{"formula": "amorphous Al2O3 film surface with an areal OH density of 7.2/nm²", "case": "inhibitor layer of trichloro(propyl)silane (bound by Si(nPr)Cl3 + H* → SiC3H7Cl2* + HCl), simulation cell cross-section 1.11 nm²", "xc": "optB88-vdW//r²SCAN+rVV10", "remark": "r2SCAN+rVV10 missed its lab check on layers' densities and losses; one patch of a glass that a learned potential made; the slab has a lower form", "reaction energy per molecule for raising the grafting density from 0 to 0.9 nm⁻² [eV]": -1.15, "reaction energy per molecule for raising the grafting density from 0.9 to 1.8 nm⁻² [eV]": -1.19, "reaction energy per molecule for raising the grafting density from 1.8 to 2.7 nm⁻² [eV]": -0.91, "reaction energy per molecule for raising the grafting density from 2.7 to 3.6 nm⁻² [eV]": -0.13}
{"formula": "TiN (100), bare", "case": "inhibitor layer of butyltrihydroxysilane (bound by Si(nBu)(OH)3 → SiC4H11O3* + ½ H2), simulation cell cross-section 1.78 nm²", "xc": "rev-vdW-DF2//r²SCAN+rVV10", "remark": "r2SCAN+rVV10 missed its lab check on layers' densities and losses; its electronic state is in doubt", "reaction energy per molecule for raising the grafting density from 3.9 to 4.5 nm⁻² [eV]": -3.04, "reaction energy per molecule for raising the grafting density from 4.5 to 5 nm⁻² [eV]": -2.60, "reaction energy per molecule for raising the grafting density from 5 to 5.6 nm⁻² [eV]": -2.69}
{"formula": "amorphous HfO2 film surface with an areal OH density of 6.7/nm²", "case": "inhibitor layer of pinacolborane (bound by HBpin + H* → BC6H12O2* + H2), simulation cell cross-section 1.19 nm²", "xc": "ωB97M-V//r²SCAN+rVV10", "remark": "r2SCAN+rVV10 missed its lab check on layers' densities and losses; one patch of a glass that a learned potential made; sensitive to the site; the full layer is bonded otherwise than a lone molecule", "reaction energy per molecule for raising the grafting density from 2.5 to 3.3 nm⁻² [eV]": -1.25, "reaction energy per molecule for raising the grafting density from 3.3 to 4.2 nm⁻² [eV]": 0.95}
{"formula": "amorphous Si3N4 with 4.3 NH2 and 4.3 NH per nm²", "case": "inhibitor layer of acetylacetone (enol) (bound by Hacac + NH2* → C5H7O2* + NH3), 1.16 nm² cell", "xc": "optB88-vdW//r²SCAN+rVV10", "remark": "r2SCAN+rVV10 missed its lab check on layers' densities and losses; one patch of a glass that a learned potential made; the slab has a lower form; this layer may not form", "reaction energy per molecule for raising the grafting density from 0 to 0.9 nm⁻² [eV]": -0.56, "reaction energy per molecule for raising the grafting density from 0.9 to 1.7 nm⁻² [eV]": -0.41, "reaction energy per molecule for raising the grafting density from 1.7 to 2.6 nm⁻² [eV]": -0.57, "reaction energy per molecule for raising the grafting density from 2.6 to 3.4 nm⁻² [eV]": -0.23, "reaction energy per molecule for raising the grafting density from 3.4 to 4.3 nm⁻² [eV]": 1.78}
{"formula": "amorphous SiO2 film surface with an areal OH density of 4.1/nm²", "case": "inhibitor layer of trimethoxy(phenyl)silane (bound by SiPh(OMe)3 + H* → SiC8H11O2* + CH4O), simulation cell cross-section 1.45 nm²", "xc": "rev-vdW-DF2//r²SCAN+rVV10", "remark": "r2SCAN+rVV10 missed its lab check on layers' densities and losses; one patch of a glass that a learned potential made; the slab has a lower form; this layer may not form", "reaction energy per molecule for raising the grafting density from 0 to 0.7 nm⁻² [eV]": -0.93, "reaction energy per molecule for raising the grafting density from 0.7 to 1.4 nm⁻² [eV]": -0.55, "reaction energy per molecule for raising the grafting density from 1.4 to 2.1 nm⁻² [eV]": -0.57, "reaction energy per molecule for raising the grafting density from 2.1 to 2.8 nm⁻² [eV]": -0.01}
{"formula": "bare Ru(0001)", "case": "inhibitor layer of (diethylamino)trimethylsilane (bound by SiMe3(NEt2) → SiC7H18N* + ½ H2), 1.57 nm² cell", "xc": "rev-vdW-DF2//r²SCAN+rVV10", "remark": "r2SCAN+rVV10 missed its lab check on layers' densities and losses", "reaction energy per molecule for raising the grafting density from 1.3 to 1.9 nm⁻² [eV]": -0.88}
{"formula": "amorphous TiO2 film surface with an areal OH density of 4.1/nm²", "case": "inhibitor layer of acetic acid (bound by AcOH + OH* → C2H3O2* + H2O), simulation cell cross-section 1.46 nm²", "xc": "HSE06-D3(BJ)//r²SCAN+rVV10", "remark": "r2SCAN+rVV10 missed its lab check on layers' densities and losses; one patch of a glass that a learned potential made", "reaction energy per molecule for raising the grafting density from 0 to 0.7 nm⁻² [eV]": -0.73, "reaction energy per molecule for raising the grafting density from 0.7 to 1.4 nm⁻² [eV]": -0.33, "reaction energy per molecule for raising the grafting density from 1.4 to 2 nm⁻² [eV]": -0.12, "reaction energy per molecule for raising the grafting density from 2 to 2.7 nm⁻² [eV]": -0.16, "reaction energy per molecule for raising the grafting density from 2.7 to 3.4 nm⁻² [eV]": -0.06, "reaction energy per molecule for raising the grafting density from 3.4 to 4.1 nm⁻² [eV]": 0.10}
{"formula": "(110) face of bare tungsten", "case": "ordered monolayer of the thiol C6H5F9S (R-SH → RS* + ½ H2, R = 1H,1H,2H,2H-perfluorohexyl)", "xc": "BEEF-vdW on rev-vdW-DF2 geometries", "remark": "not checked against measurements; a small difference, which magnifies errors", "energy change per molecule added on taking the packing density from 2.36 to 2.83 per nm² (negative if energy is released) [eV]": -2.7, "energy change per molecule added on taking the packing density from 2.83 to 3.54 per nm² (negative if energy is released) [eV]": -2.0}
{"formula": "bare Cu(111)", "case": "inhibitor layer of 1-octanethiol (bound by OctSH → C8H17S* + ½ H2), 1.48 nm² cell", "xc": "rev-vdW-DF2//r²SCAN+rVV10", "remark": "r2SCAN+rVV10 missed its lab check on layers' densities and losses", "reaction energy per molecule for raising the grafting density from 0 to 0.7 nm⁻² [eV]": -1.60, "reaction energy per molecule for raising the grafting density from 0.7 to 1.3 nm⁻² [eV]": -1.75, "reaction energy per molecule for raising the grafting density from 1.3 to 2 nm⁻² [eV]": -1.68, "reaction energy per molecule for raising the grafting density from 2 to 2.7 nm⁻² [eV]": -1.33, "reaction energy per molecule for raising the grafting density from 2.7 to 3.4 nm⁻² [eV]": -1.56, "reaction energy per molecule for raising the grafting density from 3.4 to 4 nm⁻² [eV]": -1.87}
{"formula": "bare monoclinic WO3(001)", "case": "ordered monolayer of the amine C18H39N (R-NH2 → RNH2*, R = octadecyl)", "xc": "optB88-vdW on rev-vdW-DF2 geometries", "remark": "not checked against measurements; a small difference, which magnifies errors", "energy change per molecule added on taking the packing density from 1.84 to 3.69 per nm² (negative if energy is released) [eV]": -3.9}
{"formula": "bare Mo(110)", "case": "ordered monolayer of the thiol C4H10S (R-SH → RS* + ½ H2, R = butyl)", "xc": "optB88-vdW on rev-vdW-DF2 geometries", "remark": "not checked against measurements; a small difference, which magnifies errors", "energy change per molecule added on taking the packing density from 3.58 to 4.09 per nm² (negative if energy is released) [eV]": -2.4, "energy change per molecule added on taking the packing density from 4.09 to 4.77 per nm² (negative if energy is released) [eV]": -2.3}
{"formula": "(0001) face of bare cobalt", "case": "ordered monolayer of the carboxylic acid C3H6O2 (R-COOH → RCOO* + ½ H2, R = ethyl)", "xc": "r²SCAN+rVV10 on rev-vdW-DF2 geometries", "remark": "not checked against measurements; a small difference, which magnifies errors", "energy change per molecule added on taking the packing density from 3.81 to 4.76 per nm² (negative if energy is released) [eV]": -1.4, "energy change per molecule added on taking the packing density from 4.76 to 5.44 per nm² (negative if energy is released) [eV]": -0.8}
{"formula": "hydroxylated monoclinic ZrO2(-111), with 4.5 bridging OH per nm²", "case": "inhibitor layer of 3-hexyne (bound by hexyne + H* → C6H11*), 1.33 nm² cell", "xc": "HSE06-D3(BJ)//r²SCAN+rVV10", "remark": "r2SCAN+rVV10 missed its lab check on layers' densities and losses; sensitive to the site; this layer may not form", "reaction energy per molecule for raising the grafting density from 0 to 0.8 nm⁻² [eV]": -2.11, "reaction energy per molecule for raising the grafting density from 0.8 to 1.5 nm⁻² [eV]": -2.20, "reaction energy per molecule for raising the grafting density from 1.5 to 2.3 nm⁻² [eV]": -1.92, "reaction energy per molecule for raising the grafting density from 2.3 to 3 nm⁻² [eV]": -2.03, "reaction energy per molecule for raising the grafting density from 3 to 3.8 nm⁻² [eV]": -1.09}
{"formula": "clean (001) surface of C54-TiSi2", "case": "inhibitor layer of pyridine (bound by pyridine → C5H4N* + H*), simulation cell cross-section 1.57 nm²", "xc": "optB88-vdW//r²SCAN+rVV10", "remark": "r2SCAN+rVV10 missed its lab check on layers' densities and losses; the slab has a lower form", "reaction energy per molecule for raising the grafting density from 0 to 0.6 nm⁻² [eV]": -1.50, "reaction energy per molecule for raising the grafting density from 0.6 to 1.3 nm⁻² [eV]": -1.89, "reaction energy per molecule for raising the grafting density from 1.3 to 1.9 nm⁻² [eV]": -1.55, "reaction energy per molecule for raising the grafting density from 1.9 to 2.6 nm⁻² [eV]": -1.31, "reaction energy per molecule for raising the grafting density from 2.6 to 3.2 nm⁻² [eV]": -1.45, "reaction energy per molecule for raising the grafting density from 3.2 to 3.8 nm⁻² [eV]": -0.82}
{"formula": "unmodified Cu2O (111) surface", "case": "ordered monolayer of the phosphonic acid C11H25O3P (R-PO(OH)2 → RPO3H* + H*, R = undecyl, H* on a surface anion)", "xc": "optB88-vdW on rev-vdW-DF2 geometries", "remark": "not checked against measurements; a non-stoichiometric surface may be more stable; a small difference, which magnifies errors; at one density or more, not every molecule is bonded to the surface; at one density or more, protons moved, so the layer isn't quite the equation's product; at one density or more, includes a rearrangement of the surface", "energy change per molecule added on taking the packing density from 3.23 to 4.84 per nm² (negative if energy is released) [eV]": -2.9}